We ran r2SCAN+U on NiO(OH) (space group Cm) and found that its maximum magnetic moment on an individual atom is 1.01 μB, its magnetisation μ<sub>0M</sub> is 0.35 T and its energy of the lowest non-ferromagnetic order relative to the ferromagnetic state is 3 meV per magnetic atom.
When La<sub>5</sub>Te<sub>4</sub>I (space group #87) is calculated with r2SCAN+rVV10, the average surface energy of the equilibrium crystal shape is 0.63 J/m^2, the flatness of the equilibrium crystal habit is 1, the Wulff shape elongation is 1.01, the degree of sphericity of the equilibrium crystal habit is 0.86 and the ΔE<sub>f</sub> (5 nm particle) is -1.522 eV atom⁻¹.